Relaxed structures from a DFT study of an In dangling bond (backed by two P and one O) near the interface of Al2O3 on In-terminated InP(001)

They can include metastable forms and reference structures, such as a clean host or a free molecule. Learned potentials proposed many of the starting structures, and made any amorphous part.

A reaction's end (Al58H3In56O99P48, net moment 1 μB), relaxed in HSE06:
264
Lattice="11.8136 0 0 0 11.8136 0 0.3338 0.4991 31.6408" pbc="T T T"
In 6.439 5.716 0.014
In 0.52 0.134 0.075
O 7.876 10.821 0.106
In 8.987 3.065 0.153
In 2.752 3.322 0.237
In 11.492 6.318 0.174
In 6.078 0.031 0.435
In 8.926 9.228 0.907
In 2.942 9.095 0.987
P 4.521 4.753 1.562
P 7.421 1.776 1.701
P 10.293 4.655 1.698
P 1.545 1.718 1.824
P 1.363 7.424 1.843
P 7.321 7.485 1.774
P 10.643 10.782 1.859
P 4.553 10.64 2.042
In 5.905 3.275 3.142
In 8.973 0.314 3.204
In 11.827 3.207 3.185
In 3.066 6.083 3.216
In 8.854 6.098 3.256
In 0.051 9.122 3.312
In 2.98 0.337 3.384
In 5.983 8.995 3.366
P 4.542 1.789 4.739
P 10.372 1.786 4.745
P 1.547 4.636 4.682
P 7.382 4.648 4.733
P 10.366 7.597 4.708
P 7.505 10.581 4.68
P 4.425 7.592 4.777
P 1.553 10.572 4.788
In 6.005 0.24 6.162
In 11.847 0.265 6.189
In 3.01 3.204 6.209
In 8.884 3.215 6.219
In 0.081 6.146 6.155
In 5.947 6.135 6.222
In 8.933 9.101 6.194
In 3.006 9.109 6.261
P 10.391 4.703 7.648
P 1.529 1.725 7.67
P 7.436 1.713 7.69
P 4.472 4.671 7.699
P 1.52 7.616 7.69
P 7.435 7.638 7.662
P 4.514 10.601 7.667
P 10.392 10.585 7.673
In 3.015 0.249 9.136
In 11.859 3.222 9.117
In 8.926 6.174 9.135
In 5.963 9.107 9.144
In 11.859 9.108 9.15
In 8.919 0.239 9.155
In 5.96 3.199 9.159
In 3.007 6.152 9.164
P 4.473 1.73 10.624
P 10.397 1.747 10.598
P 1.493 4.703 10.618
P 7.452 4.697 10.613
P 4.513 7.608 10.627
P 10.393 7.63 10.637
P 1.526 10.591 10.61
P 7.435 10.572 10.621
In 2.979 9.065 12.047
In 5.979 0.264 12.08
In 11.877 0.284 12.08
In 2.972 3.222 12.056
In 8.933 3.224 12.076
In 6.007 6.159 12.134
In 11.862 6.171 12.141
In 8.907 9.099 12.097
P 7.445 1.776 13.54
P 4.457 4.672 13.534
P 4.475 10.543 13.466
P 10.335 10.653 13.507
P 1.511 1.785 13.569
P 10.408 4.651 13.617
P 1.511 7.666 13.611
P 7.524 7.594 13.654
In 3.023 12.046 14.896
In 8.92 0.316 15.025
In 5.856 3.138 15.003
In 2.996 6.13 15.02
In 11.707 9.126 15.032
In 5.993 9.169 14.969
In 11.86 3.206 15.156
In 8.898 5.982 15.161
P 4.636 1.428 16.443
P 4.579 7.599 16.421
P 1.385 10.766 16.359
P 7.333 10.75 16.452
P 10.406 1.666 16.633
P 7.281 4.539 16.568
P 1.603 4.677 16.576
P 10.079 6.939 17.27
In 2.893 9.095 17.42
In 8.799 9.072 17.569
In 3.051 2.895 17.658
In 8.677 2.907 18.017
In 6.268 6.423 17.961
In 0.311 0.44 18.178
H 9.258 6.213 18.183
O 1.437 7.908 18.342
In 6.014 0.297 18.465
In 0.501 6.077 18.479
O 7.174 8.139 18.574
O 1.495 2.024 18.787
O 7.732 1.361 19.142
O 4.409 3.288 19.17
O 9.384 4.325 19.277
O 2.642 10.094 19.294
O 8.595 10.193 19.374
O 4.272 0.656 19.749
O 3.342 5.959 19.687
Al 1.276 8.931 19.752
O 5.6 10.258 19.815
Al 7.088 9.281 19.924
O 0.72 4.575 19.951
Al 4.559 4.791 20.012
O 6.031 5.798 19.961
O 11.393 9.316 20.008
H 8.951 4.201 20.129
O 11.499 11.765 20.082
Al 1.108 2.893 20.26
Al 10.073 10.624 20.332
Al 3.921 10.819 20.311
O 11.752 6.941 20.673
Al 4.348 2.195 20.753
Al 7.93 1.394 20.957
O 11.398 2.435 21.024
O 6.222 2.154 21.126
O 2.255 8.302 21.101
Al 3.05 6.773 21.163
O 9.496 0.429 21.333
O 2.579 2.893 21.252
Al 0.416 5.475 21.425
O 7.12 8.209 21.38
Al 6.164 6.686 21.533
Al 10.941 8.314 21.517
O 4.725 3.985 21.599
O 9.541 9.524 21.624
O 8.514 3.05 21.678
Al 11.346 0.762 21.789
O 3.138 10.627 21.978
Al 10.246 3.225 22.145
Al 6.623 3.65 22.134
O 4.509 6.876 22.144
O 7.276 11.934 22.142
O 2.085 5.619 22.166
O 4.252 1.127 22.348
O 10.887 4.862 22.416
O 6.882 5.412 22.549
O 1.207 0.875 22.556
Al 3.028 4.043 22.611
O 9.822 7.36 22.636
Al 2.131 9.23 22.623
Al 8.433 8.546 22.682
O 0.316 9.035 22.689
Al 5.924 1.035 22.821
Al 8.923 11.493 23.01
Al 2.821 12.105 23.003
O 10.816 11.438 23.199
O 10.936 2.283 23.47
O 6.467 2.641 23.571
Al 10.199 6 23.658
O 1.57 3.694 23.776
O 2.857 8.079 23.784
O 4.113 4.718 23.881
O 8.5 9.96 23.859
Al 0.987 2.009 23.962
Al 3.777 6.533 23.975
O 7.563 7.685 24.025
Al 11.745 10.205 23.981
O 8.786 1.087 24.159
Al 7.181 5.994 24.248
O 1.762 10.31 24.233
O 2.751 1.205 24.547
O 8.88 5.178 24.456
O 6.113 0.407 24.592
O 11.672 6.337 24.604
Al 7.286 1.712 24.802
Al 1.137 5.079 24.874
O 5.268 6.817 24.872
Al 10.235 1.632 25.12
Al 2.369 8.947 25.247
Al 8.135 8.942 25.293
O 12.021 1.408 25.424
Al 4.987 4.554 25.405
O 6.729 4.744 25.421
O 2.573 5.927 25.388
O 10.965 9.555 25.416
O 6.324 9.555 25.596
O 9.409 7.579 25.757
Al 8.46 4.121 25.913
Al 11.327 7.752 25.877
O 10.16 3.314 25.995
Al 3.653 1.388 26.068
O 4.563 2.961 26.142
Al 5.375 8.149 26.057
Al 6.049 11.232 26.072
O 7.781 2.484 26.242
O 1.212 8.3 26.378
O 3.697 8.735 26.362
O 9.692 0.461 26.506
O 0.999 4.272 26.46
O 4.54 11.816 26.75
O 8.56 9.716 26.892
Al 10.237 10.513 26.887
Al 0.718 0.968 27.008
O 4.462 5.318 27.024
Al 2.581 5.076 27.149
O 11.062 6.533 27.209
Al 9.298 6.641 27.243
O 12.032 11.168 27.248
O 2.358 1.429 27.313
Al 11.376 3.585 27.254
O 6.531 7.447 27.255
O 8.609 5.049 27.448
O 6.905 12.081 27.42
Al 8.39 1.29 27.604
Al 2.569 8.077 27.748
Al 4.776 3.639 27.901
O 11.512 1.99 28.056
O 1.899 6.419 28.112
Al 5.524 6.322 28.275
Al 7.639 8.859 28.253
O 3.036 3.785 28.373
O 10.791 9.425 28.422
O 4.128 7.542 28.542
Al 5.361 12.17 28.54
O 4.856 2.072 28.636
Al 12.06 6.13 28.566
O 6.076 9.678 28.634
O 6.124 4.624 28.65
O 8.82 7.474 28.663
O 8.523 2.684 28.758
O 11.653 4.427 28.829
Al 0.387 10.364 28.778
Al 3.038 1.916 28.942
Al 7.85 4.258 28.918
O 1.978 9.521 28.852
O 9.191 12.14 29.056
O 3.667 11.941 29.335
Al 10.649 1.22 29.431
Al 5.153 8.55 29.567
Al 9.992 8.403 29.676
O 11.458 7.108 29.819
O 8.463 9.547 29.752
O 6.085 7.084 29.943
O 11.779 11.707 29.909
Al 3.006 10.499 29.963
Al 8.019 11.208 29.99
O 6.424 12.031 30.028
O 1.716 2.141 30.148
Al 0.556 3.49 30.183
O 8.095 4.831 30.63
O 10.889 2.493 30.729
O 4.151 9.368 30.708
H 4.259 3.033 30.86
O 1.274 4.729 31.206
O 10.36 8.45 31.427
O 2.11 10.839 31.428
